With r²SCAN, we obtain for the (010) surface of AgSbSe in Pnma (4.3 Å film) an ionization potential of 5.1 eV.